## Y5ScCu4 (P4/mmm), neutral scandium antisite on the copper site (ScCu) (site 1 of 2), 40-atom supercell
GGA-PBEsol results
electronic density of states near the Fermi level (within about 0.4 eV): 1.027 states/eV per atom

## Rh2Co3Ni (P3m1), (11-20) surface, 7.7 Å film
HSE06 results
remark: doubtful: it includes the strain energy of another functional's geometry
surface formation energy: 1.87 J m⁻²

## Ca2IrCuN (P4/mmm), neutral Cu interstitial, 30-atom cell, from the pure elements
PET-MAD-S 1.6 (machine-learned potential) results
formation energy: 0.54 eV

## Ga3AlN3As (Pm), neutral interstitial arsenic (As_i), 32-atom supercell
EV93 results
electronic density of states near the Fermi level (within about 0.4 eV): 0.106 states/eV per atom

## (1 0 0)-oriented Ti2Ni2Al surface (P4/mbm), 10.1 Å slab
r²SCAN results
E_vac − E_F: 3.84 eV

## ordered KI0.5Br1.5 (C2/m)
GGA-PBEsol results
highest Γ-point phonon frequency of the simulation cell: 187.3 cm^-1
KBr2–KI2 mixing energy (C2/m endmembers as reference): -66.97 meV atom⁻¹

## (1 0 0)-oriented LaIr2Al2 surface (P4/nmm), 10.7 Å slab
MS-B86bl results
E_vac − E_F: 3.81 eV

## Ru3PtNi3Ge4 (P3m1), neutral platinum antisite on the nickel site (PtNi) (site 2 of 3), vs. pure elements, 33 atoms/cell
r2SCAN+rVV10 results
formation energy: 0.33 eV

## In4Ga2P5As (Pm), neutral In vacancy (site 2 of 4), 24-atom cell
PBEsol+D3(BJ) results
remark: doubtful: the moment doesn't fit the electron count, so bands are partly filled on this k-mesh
total spin moment per cell: 0.736 μ_B
maximum local spin moment: 0.096 μ_B

## BaSrPBr (R3m), (11-20) surface, 9.0 Å film
LDA results
calculated lowest direct band-gap energy E_dir: 1.063 eV

## Zn3GeTe2F6 (C2), bismuth at the tellurium position (BiTe), dopant: Bi, 12.5%
LDA results
remark: doubtful: the moment doesn't fit the electron count, so bands are partly filled on this k-mesh
total spin moment per cell: 0.561 μ_B
maximum local spin moment: 0.312 μ_B

## Hf4Ti4C5 (R3m)
GGA-PBEsol results
Hill-averaged shear modulus G_H: 115.2 GPa
modulus of elasticity (Hill average): 283.7 GPa
elastic tensor component C11: 364.4 GPa
elastic tensor component C12: 98.25 GPa
elastic tensor component C13: 88.71 GPa
elastic tensor component C33: 310.9 GPa

## (1 0 1)-oriented FeCo3Ga2 surface (P4/mmm), 5.4 Å slab
HSE06 results
electronic density of states near the Fermi level (within about 0.2 eV): 0.224 states/eV per atom
spin polarization P close to the Fermi level: 40.15 %
maximum local spin moment: 3.288 μ_B

## La2Pd2Zn (C2/m)
MACE-MPA-0 (machine-learned potential) results
bulk modulus: 64 GPa

## Bi2Sb4Te9 (P3m1), neutral tellurium vacancy (VTe) (site 3 of 9), 45-atom supercell
DD-RSH-CAM results
calculated width of the largest electronic gap close to E_F: 0.556 eV
calculated highest occupied to lowest unoccupied eigenvalue gap: 0.556 eV

## VRh3Ga2 (P4/mmm), (110) surface, 8.0 Å film
HSE12s results
E_vac − E_F: 4.73 eV

## MoVSe4 (Pmma)
rVV10 results
a: 12.86 Å
lattice parameter b: 3.358 Å
lattice constant c: 5.854 Å

## 9R-BaRuO3 (R-3m), Mg substituting for Ru (site 2 of 2), 1 in 6
OFR2 results
remark: doubtful: it includes the strain energy of another functional's geometry
substitution energy: -2.76 eV

## MoRh2 (Pnma), (100) surface, 9.4 Å film
GGA-PBEsol results
surface formation energy: 2.98 J m⁻²

## (10-10)-oriented Fe7GaAl4 surface (P-3m1), 7.0 Å slab
LDA results
remark: doubtful: the cells may differ in a second way, such as a distortion that only some of them made, so their differences needn't come from the stated change
electronic density of states near the Fermi level (within about 0.2 eV): 0.870 states/eV per atom
spin polarization P close to the Fermi level: -41.30 %
maximum local spin moment: 2.478 μ_B

## Mo2SSe2Te (R3m), neutral tellurium vacancy (VTe), vs. pure elements, 24 atoms/cell
r2SCAN+rVV10 results
formation energy: 2.04 eV

## (1 0 0)-oriented La3AuAg3 surface (Imm2), 9.3 Å slab
vdW-DF-cx results
E_vac − E_F: 2.53 eV

## (11-20)-oriented Mo2CoNiSi2 surface (R3m), 7.7 Å slab
HSE12s results
calculated bandgap energy: 0.00 eV

## (1 0 0)-oriented Mn4RhCo3 surface (I4/mmm), 4.0 Å slab
GGA-PBEsol results
surface formation energy: 2.63 J m⁻²